Task: estimate the r2SCAN+rVV10 result for a free-standing (111) film of 10 cation layers cut from polar orthorhombic (Pca21) Hf0.5Zr0.5O2 (polar axis c, Hf and Zr in alternate planes, with 1 × (F⁻ added on the positive face and O replaced by F on the negative face) per 45 Å² cell) (remark: not checked against measurements).
Answer: mean M–(μ_2-F) bond distance on the face with negative bound charge 2.17 angstrom, average Bader charge of F bonded to 2 cations at the negative polar face -0.78 e, mean M–(μ_2-O) bond distance on the face with negative bound charge 1.99 angstrom, average Bader charge of O bonded to 2 cations at the negative polar face -1.26 e, mean M–(μ_3-O) bond distance on the face with negative bound charge 2.15 angstrom and average Bader charge of O bonded to 3 cations at the negative polar face -1.33 e